## tetragonal Al:ZrO2 (space group P42/nmc) with 12.5% Al on the cation sublattice, 3.12% compensating vacancies on the O sublattice and sequential dopant filling of adjacent cation layers perpendicular to the polar phase's c axis, no applied stress or strain, modeled with a Zr28Al4O62 cell
r2SCAN+rVV10 results
remark: the cell is held, and may deform if free
average transverse effective charge Z*T of Al: 3.15 e
average transverse effective charge Z*T of Zr: 5.32 e
average transverse effective charge Z*T of O: -2.60 e